Compound; Space group; System; experiment; Functional; Remark; Result
CsRhTe2; R-3m; -; -; PET-MAD-S 1.6 (machine-learned potential); -; "c44 21.39 GPa; ν (Hill average) 0.285; longitudinal sound speed in the polycrystalline material 3.168 km/s; transverse acoustic velocity vT in polycrystalline form 1.736 km/s; Debye temperature derived from elastic moduli 183.4 K"
LaPdSb; F-43m; -; -; PET-OMat-S (machine-learned potential); -; "G_Hill 35.26 GPa; E_Hill 91.46 GPa; c11 134.3 GPa; c12 45.49 GPa; c44 30.20 GPa; ν (Hill average) 0.297"
Ni2CuAl3; P-3m1; -; -; r2SCAN meta-GGA; -; "a 4.083 Å; lattice parameter c 5.017 Å; density ρ 6.005 g/cm³; mean NN distance 2.479 Å"
Sr2RuH6; Fm-3m; -; -; PET-OMAD-S (machine-learned potential); -; compression modulus 48 GPa
ordered Ga0.25Al0.75P0.75Sb0.25; Cm; at a pressure of 2 GPa; -; GFN1-xTB (tight binding); -; V/N 21.8 Å³ per atom
primitive mixed CuAu CZTSe; -; -; Cu2ZnSnSe4 (I-4): formation enthalpy = -391.91 kJ/mol (298 K, calorimetry from elements); LAK; doubtful: it includes the strain energy of another functional's geometry; formation enthalpy -0.50 eV per atom
ordered Sn0.25Si0.25Ge0.5; Pm; +2% strain along [010], no Poisson relaxation; -; r2SCAN meta-GGA; -; lowest zone-centre optic mode frequency (negative when imaginary) 51.78 cm^-1
ordered AlAs0.4Sb0.6; R3m; -; -; optB88-vdW; doubtful: it includes the strain energy of another functional's geometry; formation enthalpy -0.34 eV per atom